First-principles data

InGaZnO4 with an amorphous structure, O atom (bonded to 1 In and 2 Ga at 1.81 to 2.18 Å), pristine, quenched model 3; DFT (r2SCAN) (remark: such values missed their lab check; a learned potential made the glass); ¹⁷O quadrupolar coupling constant C_Q: 5.51 MHz; asymmetry parameter η of the electric field gradient tensor: 0.73
a-InGaZnO (In:Ga:Zn = 4:1:1), O atom (bonded to 4 In; 3.12 Å from the defect) at an O vacancy holding one H (charge -1; as H on metal; the missing O was bonded to 4 In; nearest metals Ga at 1.7 Å, In at 1.7 Å, In at 1.8 Å, In at 3.2 Å and Zn at 3.6 Å); HSE06 on r2SCAN geometries (remark: such values missed their lab check; a learned potential made the glass; it may ionize in a larger cell; metals trap two of the electrons, and in HSE06 such forms are almost never as stable as charge +1); ¹⁷O quadrupolar coupling constant C_Q: 1.85 MHz
amorphous In-Ga-Zn oxide (In:Ga:Zn = 1:1:4), O atom (bonded to 1 Ga and 3 Zn; 2.99 Å from the defect) at an O vacancy holding one H (charge -1; as H on metal; the missing O was bonded to 1 Ga and 3 Zn; nearest metals Ga at 1.7 Å, Zn at 2.0 Å, Zn at 2.5 Å, Zn at 2.6 Å and Zn at 3.3 Å); LAK on r2SCAN geometries (remark: such values missed their lab check; a learned potential made the glass; it may ionize in a larger cell; metals trap two of the electrons, and in HSE06 such forms are almost never as stable as charge +1; includes a lasting rearrangement of the glass); ¹⁷O quadrupolar coupling constant C_Q: 2.69 MHz
amorphous In-Ga-Zn oxide (In:Ga:Zn = 1:4:1), O atom (bonded to 2 In and 1 Ga; 2.69 Å from the defect) at an O vacancy (charge 0; the missing O was bonded to 1 In and 2 Ga; nearest metals Ga at 1.3 Å, Ga at 1.6 Å, In at 2.2 Å, In at 3.4 Å and Ga at 3.4 Å); LAK on r2SCAN geometries (remark: such values missed their lab check; a learned potential made the glass); ¹⁷O quadrupolar coupling constant C_Q: 4.75 MHz
Ga2O3 with an amorphous structure, O atom (bonded to 3 Ga; 3.17 Å from the defect) at an O vacancy holding two H (charge +2; as one H on metal and a hydroxyl; the missing O was bonded to 3 Ga; nearest metals Ga at 1.8 Å, Ga at 1.9 Å, Ga at 2.2 Å, Ga at 2.8 Å and Ga at 2.9 Å); LAK on r2SCAN geometries (remark: such values missed their lab check; a learned potential made the glass; the sign means little, as η is near 1); ¹⁷O quadrupolar coupling constant C_Q: 5.16 MHz
a-InGaZnO (In:Ga:Zn = 2:1:1), O atom (of a hydroxyl; neighbours Ga at 1.94 Å (which has 5 O), In at 2.20 Å (6 O); H at 0.985 Å; 0.99 Å from the defect) at interstitial H (charge -1; as a hydroxyl; nearest metals Ga at 2.5 Å, Ga at 2.6 Å, In at 2.7 Å, In at 2.7 Å and In at 2.8 Å); HSE06 on r2SCAN geometries (remark: such values missed their lab check; a learned potential made the glass; metals trap two of the electrons, and in HSE06 such forms are almost never as stable as charge +1; includes a lasting rearrangement of the glass); ¹⁷O quadrupolar coupling constant C_Q: -4.60 MHz; asymmetry parameter η of the electric field gradient tensor: 0.76
a-InGaZnO (In:Ga:Zn = 2:2:1), O atom (bonded to 2 In and 1 Ga; 3.69 Å from the defect) at interstitial H (charge +1; as a hydroxyl; nearest metals Ga at 2.3 Å, Ga at 2.5 Å, Zn at 2.6 Å, In at 2.7 Å and Zn at 3.2 Å); DFT (r2SCAN) (remark: such values missed their lab check; a learned potential made the glass); ¹⁷O quadrupolar coupling constant C_Q: 2.84 MHz; asymmetry parameter η of the electric field gradient tensor: 0.79
a-InGaZnO (In:Ga:Zn = 1:1:2), O atom (bonded to 4 Zn; 3.31 Å from the defect) at an O vacancy (charge 0; the missing O was bonded to 1 Ga and 2 Zn; nearest metals Ga at 1.5 Å, Zn at 1.6 Å, Zn at 1.7 Å, Zn at 3.2 Å and Ga at 3.3 Å); LAK on r2SCAN geometries (remark: such values missed their lab check; a learned potential made the glass); ¹⁷O quadrupolar coupling constant C_Q: -1.53 MHz
a-InGaZnO (In:Ga:Zn = 10:1:1), O atom (bonded to 3 In at 2.08 to 2.17 Å) (the lower in coupling of 2 such), pristine, quenched model 4; DFT (r2SCAN) (remark: such values missed their lab check; a learned potential made the glass); ¹⁷O quadrupolar coupling constant C_Q: 4.32 MHz; asymmetry parameter η of the electric field gradient tensor: 0.39
a-Ga-Zn-O (cation ratio Ga:Zn = 1:5), O atom (bonded to 1 Ga and 2 Zn; to 1 Ga and 3 Zn without the defect; 2.64 Å from the defect) at an O vacancy (charge +2; the missing O was bonded to 1 Ga and 3 Zn; nearest metals Zn at 2.3 Å, Zn at 2.4 Å, Ga at 2.7 Å, Zn at 2.7 Å and Zn at 3.2 Å); DFT (r2SCAN) (remark: such values missed their lab check; a learned potential made the glass); ¹⁷O quadrupolar coupling constant C_Q: 5.24 MHz; asymmetry parameter η of the electric field gradient tensor: 0.23
a-In-Zn-O (cation ratio In:Zn = 1:1), O atom (bonded to 3 In and 1 Zn; 3.51 Å from the defect) at interstitial H (charge +1; as a hydroxyl; nearest metals In at 2.6 Å, In at 2.6 Å, In at 2.7 Å, In at 2.8 Å and In at 2.8 Å); DFT (r2SCAN) (remark: such values missed their lab check; a learned potential made the glass; includes a lasting rearrangement of the glass); ¹⁷O quadrupolar coupling constant C_Q: 1.84 MHz; asymmetry parameter η of the electric field gradient tensor: 0.73
amorphous In-Ga-Zn oxide (In:Ga:Zn = 1:3:6), O atom (bonded to 4 Zn; 2.65 Å from the defect) at an O vacancy holding one H (charge +1; as H on metal; the missing O was bonded to 2 Ga and 2 Zn; nearest metals Ga at 1.8 Å, Ga at 2.3 Å, Zn at 2.3 Å, Zn at 2.5 Å and Zn at 3.2 Å); DFT (r2SCAN) (remark: such values missed their lab check; a learned potential made the glass); ¹⁷O quadrupolar coupling constant C_Q: -2.46 MHz; asymmetry parameter η of the electric field gradient tensor: 0.64
a-In-Zn-O (cation ratio In:Zn = 2:1), O atom (bonded to 3 In and 1 Zn; 2.90 Å from the defect) at interstitial H (charge -1; as H on metal; nearest metals In at 1.9 Å, In at 1.9 Å, In at 3.0 Å, In at 3.1 Å and In at 3.4 Å); DFT (r2SCAN) (remark: such values missed their lab check; a learned potential made the glass; the structure isn't a minimum in HSE06; usually not the lowest form at this charge); ¹⁷O quadrupolar coupling constant C_Q: -0.99 MHz; asymmetry parameter η of the electric field gradient tensor: 0.64
amorphous In-Ga-Zn oxide (In:Ga:Zn = 3:1:2), O atom (bonded to 1 In, 1 Ga and 1 Zn; 2.98 Å from the defect) at an O vacancy (charge 0; the missing O was bonded to 2 In and 1 Ga; nearest metals Ga at 1.5 Å, In at 1.8 Å, In at 2.5 Å, Ga at 3.4 Å and Zn at 3.5 Å); HSE06 on r2SCAN geometries (remark: such values missed their lab check; a learned potential made the glass); ¹⁷O quadrupolar coupling constant C_Q: 5.41 MHz
amorphous In-Ga-Zn oxide (In:Ga:Zn = 1:2:1), O atom (bonded to 1 Ga and 2 Zn at 1.82 to 2.04 Å), defect-free, quenched sample 3; HSE06 on r2SCAN geometries (remark: such values missed their lab check; a learned potential made the glass; the sign means little, as η is near 1); ¹⁷O quadrupolar coupling constant C_Q: 4.48 MHz
amorphous In-Ga oxide (In:Ga = 2:1), O atom (bonded to 2 In and 1 Ga at 1.80 to 2.19 Å), defect-free, quenched sample 1; LAK on r2SCAN geometries (remark: such values missed their lab check; a learned potential made the glass); ¹⁷O quadrupolar coupling constant C_Q: 4.63 MHz